## clean Ir(111) surface, surface Ir atom (bonded to H and 9 Ir; level with the adsorbate-free surface's top heavy atom) beside intact adsorbed SiH2(NEt2)2, coverage 0.63 per nm²
r2SCAN ΔSCF on r2SCAN+rVV10 geometries results
remark: its lab check passed, but had no case like this; at best metastable, as a reacted form is lower
Ir 4f7/2 core-level binding energy relative to EF (calibrated against one experimental peak): 60.46 eV
XPS chemical shift of Ir 4f7/2 from the substrate component: -0.35 eV
Ir 4f7/2 initial-state shift vs. the substrate line: -0.39 eV
Ir 4f7/2 core-level shift from the substrate line (final-state part only): 0.04 eV